CaCdBe(SeO4)F4 in I-4m2, (100) surface; r²SCAN; ionisation energy 8.43 eV
Sc9Mg3B12F2 in P31m; r²SCAN; largest local moment 0.06 Bohr magnetons; magnetization 0.02 T; abs(P(E_F)) 0.00 %
Mn4NiBi4 in P4/mcc; r²SCAN; net spin moment 0.00 μ_B/atom
ordered InAs0.75P0.25 in Pmm2; r2SCAN+rVV10; K_0 63 GPa